A V_Nb⁰ center in Nb3 Pt2 Ta3 (space group #155) (32-atom simulation cell) was studied in OFR2, where its electronic DOS in a window of about ±0.4 eV centered on the Fermi energy equals 0.906 states/eV per atom.
Within HISS, the (110) facet of Ag1 In1 Se3 Sn1 (space group #63) (11.3-Å-thick slab) is found to have an electron affinity (EA) of 4.8 eV.